First-principles data

Compound & System & Functional & Remark & Minimum bond distance r$_{min}$(C–Si) [Å] & Largest bond length d(C–Si) [Å] & Substrate–adsorbate bond distance d(C–Si) [Å] \\
\hline
bare 4H-SiC(11$\bar{2}$0) & surface C atom (bonded to 3 Si, and to Si of the adsorbate; 0.1 Å above the adsorbate-free surface's top heavy atom) beside reacted SiMe3Cl (split into C2H6ClSi (on C and Si) and CH3 (on Si)), surface concentration Γ = 0.93 nm⁻² & r²SCAN+rVV10 & other products may be lower & 1.84 & 1.95 & 1.86 \\